[EAM (force field)] Pt3Pd in I4/mmm (remark: without LO-TO splitting): highest optical phonon frequency at Γ = 184 cm⁻¹
[r2SCAN] LaPt2Y in Amm2, -0.8% biaxial strain in the (001) plane (remark: without LO-TO splitting): highest optical phonon frequency at Γ = 149 cm⁻¹
[HISS] Cr3Rb3S4Se2 in P1: max. atomic spin moment m_s = 3.117 μ_B, mixing energy relative to RbCrSe2 and RbCrS2 in the R3m structure = 10.03 meV per atom
[HSE06] C2N3Nb2W3 in P-6m2: cell volume per atom = 10.4 Å³ per atom
[PBEsol+D3(BJ)] H5InK2 in P4/mmm: orientationally averaged effective hole mass (harmonic average) = 0.581 m_e, G_H = 12.97 GPa, VRH Young's modulus = 32.10 GPa, second-order elastic constant C11 = 39.87 GPa, second-order elastic constant C12 = 0.15 GPa
[PBEsol] EuPdZnAl2 in Fmm2: unit-cell parameter a = 5.893 Å, b lattice parameter = 5.907 Å, unit cell dimension c = 10.95 Å, mass density = 6.584 g/cc, average nearest-neighbor distance = 2.635 Å, avg. distance from Pd to its 5 NNs = 2.503 Å
[r2SCAN] AgBiPb in P6_3mc: enthalpy of formation = 0.06 eV/atom
[r2SCAN+D3(BJ)] LiBeSb in F-43m: enthalpy of formation = -0.24 eV/atom
[HSE06] CaCl4In2 in C2/m (remark: doubtful): conduction-band effective mass = 0.66 m_e
[r2SCAN] CaY2Cu2Au in I4mm: mass density = 6.805 g/cc, average nearest-neighbor distance = 2.989 Å, unit-cell parameter a = 4.989 Å, unit cell dimension c = 21.26 Å, average distance from the Cu site to its first coordination shell = 3.237 Å
[GW (G0W0@HSE06)] CaAlSiN3 in P21: theoretical minimum vertical band gap = 5.728 eV [measured: CaAlSiN3 (orthorhombic, Cmc21): band gap 4.91 eV]
[HSE06] TiNbCu3Al in Amm2: theoretical E_g = 0.00 eV
[HSE06] KBa2BiO in P4/mmm, on the lattice of KBa2SbO: average nearest-neighbor distance = 2.888 Å, mean bond length between the Bi site and its 12 nearest neighbours = 3.786 Å
[TM] BrCa4IN2 in R-3m: enthalpy of formation = -1.44 eV/atom
[PBEsol] LaFeMnSi2 in I-4m2: net spin moment = 0.51 μB/atom
[r2SCAN] Ge2LaMnPd in I-4m2, at 10 GPa (remark: without LO-TO splitting): highest optical phonon frequency at Γ = 257 cm⁻¹